{"formula": "AsSeO", "sg": "I4/mmm, no. 139", "xc": "PBEsol", "lowest optical phonon at the zone centre (negative if imaginary) [cm⁻¹]": -203.2}
{"formula": "TaRh6Ga", "sg": "P4/mmm", "xc": "PET-OMat-S (machine-learned potential)", "lowest optical phonon at the zone centre (negative if imaginary) [cm⁻¹]": 103.9}
{"formula": "FeIr2Co", "sg": "Pmmn, no. 59", "xc": "PET-OMat-S (machine-learned potential)", "lowest optical phonon at the zone centre (negative if imaginary) [cm⁻¹]": 112.3}
{"formula": "TaPd5Si", "sg": "P4/mmm, no. 123", "xc": "HSE06", "lowest optical phonon at the zone centre (negative if imaginary) [cm⁻¹]": 101.3}
{"formula": "Nb7Mo", "sg": "I4/mmm, no. 139", "xc": "PET-OMat-S (machine-learned potential)", "lowest optical phonon at the zone centre (negative if imaginary) [cm⁻¹]": 101.7}
{"formula": "Sn3SeTe2", "sg": "I4/mmm", "xc": "r2SCAN", "lowest optical phonon at the zone centre (negative if imaginary) [cm⁻¹]": -75.70}
{"formula": "Y2LaScS6", "sg": "C2/m, no. 12", "xc": "SevenNet-0 (machine-learned potential)", "lowest optical phonon at the zone centre (negative if imaginary) [cm⁻¹]": 60.04}
{"formula": "AuTePSe", "sg": "R3m", "xc": "PET-MAD-S 1.6 (machine-learned potential)", "lowest optical phonon at the zone centre (negative if imaginary) [cm⁻¹]": -143.5}
{"formula": "WLi6", "sg": "Fm-3m", "xc": "PET-OMAD-S (machine-learned potential)", "lowest optical phonon at the zone centre (negative if imaginary) [cm⁻¹]": -137.3}
{"formula": "Mg8Ag6AlSn", "sg": "I4/mmm, no. 139", "xc": "PET-OMAD-S (machine-learned potential)", "remark": "doubtful: it relaxed to a cell whose proportions differ from the given one's by over 8%", "lowest optical phonon at the zone centre (negative if imaginary) [cm⁻¹]": 53.95}
{"formula": "Ni7CuIn4", "sg": "P-6m2", "xc": "MACE-MPA-0 (machine-learned potential)", "lowest optical phonon at the zone centre (negative if imaginary) [cm⁻¹]": -55.93}
{"formula": "In2B3NSb4", "sg": "R3m, no. 160", "xc": "MACE-MPA-0 (machine-learned potential)", "lowest optical phonon at the zone centre (negative if imaginary) [cm⁻¹]": -263.5}
{"formula": "Co4Rh5Zn", "sg": "P4/mmm", "xc": "MACE-MPA-0 (machine-learned potential)", "lowest optical phonon at the zone centre (negative if imaginary) [cm⁻¹]": 57.92}
{"formula": "CdSc2O4", "sg": "P-42m", "xc": "PBEsol", "lowest optical phonon at the zone centre (negative if imaginary) [cm⁻¹]": 102.8, "mean electronic relative permittivity": 3.762, "long-wavelength refractive index (mean over directions)": 1.940, "birefringence (extraordinary less ordinary index)": -0.099}
{"formula": "Pd2Pb3", "sg": "P63/mmc, no. 194", "xc": "PBEsol", "lowest optical phonon at the zone centre (negative if imaginary) [cm⁻¹]": 34.32}
{"formula": "RhCu2Al3", "sg": "P-3m1, no. 164", "xc": "BEEF-vdW", "lowest optical phonon at the zone centre (negative if imaginary) [cm⁻¹]": 111.1}